Simulation summary

r²SCAN+rVV10 with PBEsol's Born charges and ε∞ gives perovskite BaTiO3 with 1 In substituting for Ti and 1 H interstitial per 8 formula units (lowest-energy configuration found, zero stress, space group P1, pseudocubic axes a ≤ b ≤ c, single-domain response at 0 K and constant strain) (remark: this method missed its lab check; functionals disagree over twofold along one direction; the cell is polar, so this may be a frozen ferroelectric's response) a lowest principal static dielectric constant of 24.0, an intermediate principal static dielectric constant of 36.5 and a largest principal static dielectric constant of 54.3.
DD-r²SCAN gives a C-for-Al substitution neighboring an O vacancy in alpha-aluminum oxide (total spin moment of 1 μB in the +2 charge state and 0 μB in the +1 charge state) (remark: one charge is never the lowest (negative U); a lower electronic state was found; such values missed their lab check) a lattice relaxation energy in charge state +2, starting from the relaxed structure of charge state +1 of 2.65 eV and a lattice relaxation energy in charge state +1, starting from the relaxed structure of charge state +2 of 3.53 eV.